DFT results

- TaNb6Ga (Pm-3), (211) surface: r2SCAN meta-GGA surface energy γ 2.43 J/m2
- LaPdCuSi2 (I-4m2), (112) surface: r2SCAN meta-GGA surface energy γ 1.28 J/m2
- ScHfOs2 (Fm-3m), (310) surface: r2SCAN meta-GGA surface energy γ 2.82 J/m2
- Y6C2N (C2/m), (40-1) surface: DFT-LDA surface energy γ 1.10 J/m2